Calculations on the (110) surface of W3Cr2 in P4/mmm (8.6 Å film) with HSEsol yield a density of states within about 0.2 eV of the Fermi level of 0.648 states/eV per atom.
Calculations on the (1 0 0) face of Ga5Al7 in No. 12 (6.6 Å film) with vdW-DF-cx (remark: doubtful) yield a density of states within about 0.2 eV of the Fermi level of 0.478 states/eV per atom.